First-principles data

Q: What does LDA give for a sheet of BiSb3S6 (+2% uniaxial strain in its plane, at right angles to a shortest lattice vector) (remark: doubtful)?
A: The ionization energy is 5.64 eV.

Task: estimate the PBEsol result for a two-dimensional crystal of platinum disulphide.
Answer: ionization energy 6.35 eV

Q: What does HSE06@PBE give for a two-dimensional crystal of SnPtSSe<sub>3</sub> (remark: doubtful)?
A: The ionization energy is 5.94 eV.

Task: estimate the revTPSS result for a two-dimensional crystal of HfSnN<sub>2</sub>Cl<sub>2</sub> (remark: doubtful).
Answer: ionization energy 6.97 eV

Q: What does PBE give for a two-dimensional crystal of BiSbTe<sub>3</sub>?
A: The ionization energy is 5.20 eV.

Task: estimate the PBEsol result for a two-dimensional crystal of hafnium(IV) selenide.
Answer: ionization energy 5.46 eV

Q: What does PBEsol give for a two-dimensional crystal of BiSb<sub>3</sub>Se<sub>6</sub> (strained +0.75% along both in-plane axes)?
A: The ionization energy is 5.54 eV.

Q: What does HSE06 give for a two-dimensional crystal of vanadium(IV) selenide (strained +1% along both in-plane axes)?
A: The ionization energy is 6.29 eV.

Task: estimate the HSE06@PBE result for a two-dimensional crystal of SnBiInTe<sub>4</sub> (remark: doubtful).
Answer: ionization energy 5.03 eV

Task: estimate the optB86b-vdW result for a sheet of Sn4S5Se3 (+1% uniaxial strain in its plane, at right angles to a shortest lattice vector) (remark: doubtful).
Answer: ionization energy 6.23 eV

Task: estimate the PBEsol result for a sheet of PbCl2 (+1% uniaxial strain along a shortest lattice vector).
Answer: ionization energy 7.23 eV

Q: What does HSE06 give for a two-dimensional crystal of PtSSe (remark: doubtful)?
A: The ionization energy is 6.99 eV.